DFT results

ZrSnPt2Se8 [C2/m]; r²SCAN+rVV10; density 7.034 g/cm³; mean distance to the nearest neighbour 2.566 Å; lattice constant a 12.04 Å; lattice constant b 7.526 Å; lattice constant c 14.12 Å; β of the conventional cell 114.6 °
monoclinic AgAuCu₅In₅ [Cm]; PBEsol; density 9.145 g/cm³; mean distance to the nearest neighbour 2.642 Å; lattice constant a 9.119 Å; lattice constant b 5.305 Å; lattice constant c 8.983 Å; β of the conventional cell 90.08 °
Na3AlF6 [I4/mmm]; HSE06; density 2.400 g/cm³; mean distance to the nearest neighbour 1.930 Å; lattice constant a 6.132 Å; lattice constant c 7.727 Å; mean distance from the Na site to its first shell of neighbours 2.257 Å [lab value: Na3AlF6 (cryolite, P21/c): density 3 g/cm³]
monoclinic Pd₂S₆Sn [C2/m]; r²SCAN+D3(BJ); density 4.862 g/cm³; mean distance to the nearest neighbour 2.403 Å; lattice constant a 12.64 Å; lattice constant b 3.582 Å; lattice constant c 8.068 Å; β of the conventional cell 101.5 °
rhombohedral Ca₃RuS₆ [R3̄c]; r2SCAN; density 3.110 g/cm³; mean distance to the nearest neighbour 2.521 Å; lattice constant a 10.26 Å; lattice constant c 14.55 Å; mean distance from the Ca site to its 8 nearest neighbours 2.892 Å
Zr2CoPdSi2 [C2/m]; r2SCAN; density 7.186 g/cm³; mean distance to the nearest neighbour 2.485 Å; lattice constant a 9.657 Å; lattice constant b 3.695 Å; lattice constant c 5.234 Å; β of the conventional cell 91.68 °
orthorhombic AlMgNO [Pmc2₁]; HSE06; density 3.048 g/cm³; mean distance to the nearest neighbour 1.881 Å; lattice constant a 3.185 Å; lattice constant b 5.647 Å; lattice constant c 4.925 Å; mean distance from the Mg site to its 4 nearest neighbours 2.044 Å
orthorhombic Al₂LuNi [Cmcm]; r2SCAN; density 7.121 g/cm³; mean distance to the nearest neighbour 2.513 Å; lattice constant a 4.008 Å; lattice constant b 9.876 Å; lattice constant c 6.779 Å; mean distance from the Al site to its 12 nearest neighbours 2.871 Å
orthorhombic CuHfLiScSn₄ [Pmm2]; r2SCAN; density 7.834 g/cm³; mean distance to the nearest neighbour 2.818 Å; lattice constant a 4.187 Å; lattice constant b 4.217 Å; lattice constant c 9.231 Å; mean distance from the Sc site to its 12 nearest neighbours 3.125 Å
rhombohedral AgAs₂Na₅ [R3̄m]; PBEsol; density 3.309 g/cm³; mean distance to the nearest neighbour 2.832 Å; lattice constant a 5.029 Å; lattice constant c 25.62 Å; mean distance from the Na site to its first shell of neighbours 3.285 Å
rhombohedral BrF₆Li [R3̄m]; HSE06; density 2.684 g/cm³; mean distance to the nearest neighbour 2.004 Å; lattice constant a 5.355 Å; lattice constant c 15.01 Å
tetragonal HfLa₂Rh₄Si₃ [P4̄m2]; r2SCAN; density 8.580 g/cm³; mean distance to the nearest neighbour 2.630 Å; lattice constant a 4.164 Å; lattice constant c 10.63 Å; mean distance from the Si site to its first shell of neighbours 2.490 Å
monoclinic CaO₈P₂Si [C2/c]; PBEsol; density 3.233 g/cm³; mean distance to the nearest neighbour 1.627 Å; lattice constant a 15.53 Å; lattice constant b 4.976 Å; lattice constant c 7.709 Å; β of the conventional cell 117.1 °
tetragonal Co₂FeGa₃ [P4/mmm]; PBEsol; density 9.220 g/cm³; mean distance to the nearest neighbour 2.455 Å; lattice constant a 2.845 Å; lattice constant c 8.523 Å; mean distance from the Fe site to its 12 nearest neighbours 2.585 Å
rhombohedral C₇GeHf₂Si₆ [R3m]; r2SCAN; density 5.567 g/cm³; mean distance to the nearest neighbour 1.958 Å; lattice constant a 3.249 Å; lattice constant c 66.79 Å; mean distance from the Hf site to its 4 nearest neighbours 2.120 Å
V3Al2C2N3 [R3m]; r2SCAN; density 5.215 g/cm³; mean distance to the nearest neighbour 2.034 Å; lattice constant a 2.893 Å; lattice constant c 35.95 Å; mean distance from the Al site to its 6 nearest neighbours 2.046 Å